| Formula | Space group | Case | Functional | Remark | Result |
|---|---|---|---|---|---|
| MgAuSb | F-43m | (001) in-plane biaxial strain of +2%, no out-of-plane cell relaxation | DFT-PBEsol | - | lowest zone-centre optic mode frequency (negative when imaginary) 111.6 cm^-1 |
| Cr3Pt5 | P4/mmm | - | PET-OMat-S (machine-learned potential) | doubtful: it relaxed to a cell whose proportions differ from the given one's by over 8% | lowest zone-centre optic mode frequency (negative when imaginary) 42.44 cm^-1 |
| half-Heusler YNiBi | F-43m | ε_biax = -2% in the (001) plane | PET-OMat-S+D3(BJ) (machine-learned potential) | - | lowest zone-centre optic mode frequency (negative when imaginary) 150.5 cm^-1 |
| MgHg2Zn2Se5 | R3m | - | PET-OMat-S (machine-learned potential) | - | lowest zone-centre optic mode frequency (negative when imaginary) 20.13 cm^-1 |
| Li2RhGa | F-43m | ε_biax = -1.2% in the (001) plane | rev-vdW-DF2 | - | lowest zone-centre optic mode frequency (negative when imaginary) 181.3 cm^-1 |
| V2Mn3CoSi2 | R3m | - | MACE-MPA-0 (machine-learned potential) | - | lowest zone-centre optic mode frequency (negative when imaginary) 158.7 cm^-1 |
| CrGe2 | P6222 | - | PET-OMat-S (machine-learned potential) | - | lowest zone-centre optic mode frequency (negative when imaginary) 102.1 cm^-1 |
| CaZnSeTe | R3m | - | DFT-PBEsol | - | lowest zone-centre optic mode frequency (negative when imaginary) 21.69 cm^-1 |
| Nb3Pt2 | P63/mmc | - | DFT-PBEsol | - | lowest zone-centre optic mode frequency (negative when imaginary) 56.03 cm^-1 |
| Sc4C3P | R-3m | - | DFT-PBEsol | - | lowest zone-centre optic mode frequency (negative when imaginary) 116.5 cm^-1 |
| FeAg3 | Pm-3m | - | DFT-PBEsol | not the ground state | lowest zone-centre optic mode frequency (negative when imaginary) 108.7 cm^-1 |
| Sr3Sc2ZrO9 | P-3m1 | - | SevenNet-0 (machine-learned potential) | - | lowest zone-centre optic mode frequency (negative when imaginary) -132.7 cm^-1 |
| Mn3Cu2Cd3 | Immm | - | PET-OMat-S (machine-learned potential) | - | lowest zone-centre optic mode frequency (negative when imaginary) 76.17 cm^-1 |
| Mn2V3GaS8 | R-3m | - | MACE-MPA-0 (machine-learned potential) | not the ground state | lowest zone-centre optic mode frequency (negative when imaginary) -57.13 cm^-1 |
| CsY2TlS4 | P-6m2 | - | SG4 | - | lowest zone-centre optic mode frequency (negative when imaginary) 39.72 cm^-1; average electronic part of the relative permittivity 6.267; long-wavelength index of refraction (isotropic average) 2.503; n_e − n_o -0.057 |
| CoNi5 | P4/mmm | - | MEAM (force field) | - | lowest zone-centre optic mode frequency (negative when imaginary) 109.7 cm^-1 |